Computed values

Crystal	Symmetry	System	Method	Remark	out-of-plane (c-axis) ρλ product [10⁻¹⁶ Ω m²]
HfZr2CN2	P3m1	-	GGA-PBEsol	-	9.352
Be	P63/mmc	-	r²SCAN+rVV10	-	25.32
YNi2B2C	I4/mmm	at 3 GPa	GGA-PBE	-	12.56
L10 NiCu	P4/mmm	-	LDA (VWN)	-	8.803
NiCu2Al3	P4/mmm	-	GGA-PBEsol	-	13.89
CaAl2Ge2	P-3m1	-	GGA-PBEsol	-	99.45
SrFe2As2	I4/mmm	-	GGA-PBE	doubtful	22.93
AlCu	P63/mmc	-	GGA-PBE	-	6.914
Ru2RhNi	P3m1	-	GGA-PBE	-	6.099
Ni3AuIn2	P-3m1	-	GGA-PBE	-	11.24
ZrTaN2	P-3m1	-	GGA-PBEsol	doubtful	18.94
Ni2In3	P-3m1	at 6 GPa	GGA-PBEsol	-	17.79
TiTa2CN2	P-6m2	-	GGA-PBEsol	-	15.15
hcp Re	-	-	GGA-PBEsol	-	4.513
AgMg	R-3m	-	WC	-	8.899
LaRu2Si2	I4/mmm	-	GGA-PBEsol	-	9.041
D022 NbGa3	-	-	GGA-PBE	doubtful	35.92
ZrRuN2	P-6m2	-	GGA-PBE	-	31.67
CaAl2Si2	P-3m1	-	GGA-PBEsol	doubtful	69.02
Nb2ZrCN2	I4/mmm	on the lattice of Hf2ZrCN2	GGA-PBEsol	-	23.69
Ti3CN2	P-3m1	on the lattice of Hf3CN2	GGA-PBE	-	10.80
α-WC	-	-	GGA-PBEsol	-	28.13
Co2ZrSi2	I4/mmm	-	GGA-PBE	-	8.455
Co2YSi2	I4/mmm	on the lattice of Co2HfSi2	GGA-PBE	-	10.15
rhombohedral Bi	R-3m	at 1.5 GPa	GGA-PBE	doubtful	120.0
AgAl	R-3m	-	GGA-PBEsol	-	11.85
Ni3AuSn2	P-3m1	-	GGA-PBE	-	13.74